Calculated properties

Compound, Symmetry, Method, Result
Li2Tm3Ge3, No. 63, DFT (r2SCAN), average Li Bader charge 0.83 e; average Tm Bader charge 1.41 e; average Ge Bader charge -1.96 e
CuAu-ordered GaSb0.5As0.5, No. 115, r2SCAN+rVV10, average Ga Bader charge 0.56 e; average Sb Bader charge -0.40 e; average As Bader charge -0.72 e
CaSc4Ni5, No. 123, DFT (r2SCAN), average Ca Bader charge 1.24 e; average Sc Bader charge 1.47 e; average Ni Bader charge -1.43 e
SrRh2Si, P63/mmc, DFT (r2SCAN), average Sr Bader charge 1.31 e; average Rh Bader charge -0.95 e; average Si Bader charge 0.59 e
Sc2Ni3Si2, No. 55, DFT (r2SCAN), average Sc Bader charge 1.57 e; average Ni Bader charge -0.81 e; average Si Bader charge -0.35 e
Ta6PtAl, No. 200, DFT (r2SCAN), average Ta Bader charge 0.33 e; average Pt Bader charge -2.19 e; average Al Bader charge 0.22 e
copper(II) hexafluoroantimonate, No. 2, r2SCAN+U+rVV10, average Cu Bader charge 1.53 e; average Sb Bader charge 3.40 e; average F Bader charge -0.69 e
BaRhIn, P21/c, DFT (r2SCAN), average Ba Bader charge 1.20 e; average Rh Bader charge -1.09 e; average In Bader charge -0.11 e
Ba2Au3AlSn4, P-4m2, DFT (r2SCAN), average Ba Bader charge 1.30 e; average Au Bader charge -1.04 e; average Al Bader charge 0.84 e; average Sn Bader charge -0.08 e
C8H8ClNO2, P21, r2SCAN+rVV10, average C Bader charge 0.33 e; average H Bader charge 0.17 e; average O Bader charge -1.20 e; average N Bader charge -1.28 e; average Cl Bader charge -0.26 e
SrMg9In3, No. 12, DFT (r2SCAN), average Sr Bader charge 1.27 e; average Mg Bader charge 0.93 e; average In Bader charge -2.98 e
Y2Ni2Si3, No. 63, DFT (r2SCAN), average Y Bader charge 1.62 e; average Ni Bader charge -0.47 e; average Si Bader charge -0.77 e